Computed values

DFT-r2SCAN gives CaNbO4 (P-1) an occupation n_4d per Nb atom of 2.5, a centre of gravity of the occupied Nb 4d states with respect to the top of the valence band of -3.85 eV, an occupation n_2p per O atom of 4.8 and a centre of gravity of the occupied O 2p states with respect to the top of the valence band of -2.68 eV.